1. ZrNbNiP [P21/m, #11], (010) facet, 8.9 Å slab: PBEsol DOS within ~0.2 eV of E_F 0.960 states/eV per atom
2. AuCu [Pmma, #51], Cd_Au, 1 in every 16 substituted: AM05 (remark: doubtful: it includes the strain energy of another functional's geometry) substitution energy 0.05 eV
3. Sc4Ga2Ge3O15 [Cc, #9]: r2SCAN mean interatomic distance between scandium and its 6 nearest neighbouring atoms 2.108 Å, mean interatomic distance between gallium and its 6 nearest neighbouring atoms 2.014 Å
4. SrRhAuGa2 [P4/nmm, #129], (110) facet, 4.4 Å slab: HSE06 E_vac − E_F 3.83 eV
5. Ca2Cu2Ga [Immm, #71], (100) facet, 4.2 Å slab: r2SCAN E_surf 0.91 J m⁻²
6. Sc4TiN5 [I4/mmm, #139], (110) facet, 4.4 Å slab: HSE06 (remark: doubtful: it includes the strain energy of another functional's geometry) E_surf 1.32 J m⁻²
7. LaAg3In2 [P63/mmc, #194], In_Ag^{0} (11-fold site), calculated in a cell of 36 atoms: PBEsol DOS within ~0.4 eV of E_F 0.406 states/eV per atom
8. VRh2Ga [P4/mmm, #123], Ga_Rh^{0}, 32-atom simulation cell, with respect to the elemental phases: PBEsol energy of formation 1.02 eV